formula; case; method; remark; result
Pd on Al sites at the (211) twin boundary in θ-CuAl2; substituting on the most open Al site, one solute atom per 0.74 nm²; DFT (r2SCAN); not checked against measurements; segregation energy from a substitutional site in bulk CuAl2 (negative if bound) -0.39 eV
Mn-for-Al substitution at the coincidence-site-lattice interface of θ-CuAl2(001) (Al-terminated) and TiN(001); one solute atom per 0.72 nm², matched at 1:4 surface cells, rotated by 0°, TiN strained by 0.3% and 0.3%; DFT (r2SCAN); "not checked against measurements; an idealized interface, with no sites tried inside the TiN"; segregation energy from a substitutional site in bulk CuAl2 (negative if bound) (most stable site) -0.11 eV